Computed values

* bare C54-TiSi2(001), tetrakis(dimethylamido)hafnium adsorbed on a full inhibitor layer of butanal (bound by butanal → C4H7O* + H*; 3.8 per nm²), less one molecule per cell,, 1.57 nm² cell: optB88-vdW//r2SCAN+rVV10 (remark: not checked against measurements; the inhibitors move aside, over an unknown barrier; the slab has a lower form) non-dissociative adsorption energy (negative if bound) -1.30 eV
* clean Mo(110) surface, tricarbonyl(trimethylenemethane)ruthenium adsorbed on a full inhibitor layer of 3-hexyne (bound by hexyne → C6H9* + ½ H2; 3.3 per nm²), 1.54 nm² cell: r2SCAN+rVV10 (remark: not checked against measurements) non-dissociative adsorption energy (negative if bound) -0.50 eV
* amorphous HfO₂ with 6.7×10¹⁴ OH/cm², bis(cyclopentadienyl)dimethylhafnium adsorbed on a full inhibitor layer of butanethiol (bound by BuSH + OH* → C4H9S* + H2O; 3.3 per nm²), 1.19 nm² cell: optB88-vdW//r2SCAN+rVV10 (remark: not checked against measurements; one patch of a glass that a learned potential made) non-dissociative adsorption energy (negative if bound) -0.93 eV
* clean Co(0001) surface, tetrakis(dimethylamido)hafnium adsorbed on a full inhibitor layer of ethanol (bound by EtOH → C2H5O* + ½ H2; 5.4 per nm²), 1.47 nm² cell: optB88-vdW//r2SCAN+rVV10 (remark: not checked against measurements) non-dissociative adsorption energy (negative if bound) -0.86 eV
* amorphous SiO₂ with 4.1×10¹⁴ OH/cm², TiBr4 adsorbed, 1.45 nm² cell: r2SCAN+rVV10 (remark: not checked against measurements; one patch of a glass that a learned potential made; the reference surface relaxed to a lower form; the slab has a lower form) non-dissociative adsorption energy (negative if bound) -0.75 eV
* clean Cu(111) surface, RuO4 adsorbed on a full inhibitor layer of iodoethane (bound by EtI → C2H5* + I*; 2.7 per nm²), less one molecule per cell,, 1.48 nm² cell: r2SCAN+rVV10 (remark: not checked against measurements) non-dissociative adsorption energy (negative if bound) -3.74 eV
* bare TiN(100) surface, MoO2Cl2 adsorbed on a full inhibitor layer of butylphosphonic acid (bound by BuPO3H2 → PC4H10O3* + ½ H2; 5.6 per nm²), less one molecule per cell,, 1.78 nm² cell: optB88-vdW//r2SCAN+rVV10 (remark: not checked against measurements; the adsorbed precursor is ionized, so this holds only at about one per cell) non-dissociative adsorption energy (negative if bound) -0.87 eV
* β-Si3N4(0001) with 6.0 OH and 6.0 NH per nm², MoO2Br2 adsorbed, 1.50 nm² cell: HSE06-D3(BJ)//r2SCAN+rVV10 (remark: not checked against measurements; the slab has a lower form) non-dissociative adsorption energy (negative if bound) -0.91 eV
* clean Ru(0001) surface, RuO4 adsorbed on a full inhibitor layer of ethanol (bound by EtOH → C2H5O* + ½ H2; 5.7 per nm²), less one molecule per cell,, 1.57 nm² cell: r2SCAN+rVV10 (remark: not checked against measurements; the adsorbed precursor is ionized, so this holds only at about one per cell) non-dissociative adsorption energy (negative if bound) -1.14 eV
* clean W(110) surface, methoxo(methyl)bis(methylcyclopentadienyl)hafnium adsorbed on a full inhibitor layer of ethanol (bound by EtOH → C2H5O* + ½ H2; 6.7 per nm²), 1.48 nm² cell: r2SCAN+rVV10 (remark: not checked against measurements) non-dissociative adsorption energy (negative if bound) -0.71 eV
* Co native oxide surface model: wurtzite CoO(0001), 5.7 OH/nm², all bridging, HfCl4 adsorbed on a full inhibitor layer of acetic acid (bound by AcOH + OH* → C2H3O2* + H2O; 5.7 per nm²), 1.40 nm² cell: optB88-vdW//r2SCAN+rVV10 (remark: not checked against measurements; includes a rearrangement of the surface; this method nearly closes the oxide's gap) non-dissociative adsorption energy (negative if bound) -0.52 eV
* native copper oxide modeled as Cu₂O(100) with 5.6 bridging OH nm⁻², HfCl4 adsorbed on a full inhibitor layer of bis(dimethylamino)dimethylsilane (bound by SiMe2(NMe2)2 + H* → SiC4H12N* + C2H7N; 1.4 per nm²), 1.43 nm² cell: HSE06-D3(BJ)//r2SCAN+rVV10 (remark: not checked against measurements) non-dissociative adsorption energy (negative if bound) -1.69 eV
* bare WC(0001), ending in W, MoCl5 adsorbed on a full inhibitor layer of aniline (bound by aniline → C6H6N* + ½ H2; 3.4 per nm²), less one molecule per cell,, 0.88 nm² cell: rev-vdW-DF2//r2SCAN+rVV10 (remark: not checked against measurements) non-dissociative adsorption energy (negative if bound) -3.47 eV
* amorphous Ta₂O₅ with 4.7×10¹⁴ OH/cm², tetrakis(dimethylamido)hafnium adsorbed on a full inhibitor layer of bis(dimethylamino)dimethylsilane (bound by SiMe2(NMe2)2 + H* → SiC4H12N* + C2H7N; 3.1 per nm²), less one molecule per cell,, 1.27 nm² cell: rev-vdW-DF2//r2SCAN+rVV10 (remark: not checked against measurements; one patch of a glass that a learned potential made; the slab has a lower form) non-dissociative adsorption energy (negative if bound) -0.64 eV
* silicon (100)-(2×1) surface in which every dimer carries one OH group and one hydrogen atom (OH always on the same side of the row), aniline adsorbed, 1.18 nm² cell: HSE06-D3(BJ)//r2SCAN+rVV10 (remark: not checked against measurements) non-dissociative adsorption energy (negative if bound) -0.84 eV
* amorphous Al₂O₃ with 7.2×10¹⁴ OH/cm², (tert-butyl)phosphine adsorbed, 1.11 nm² cell: optB88-vdW//r2SCAN+rVV10 (remark: not checked against measurements; one patch of a glass that a learned potential made; the slab has a lower form) non-dissociative adsorption energy (negative if bound) -1.03 eV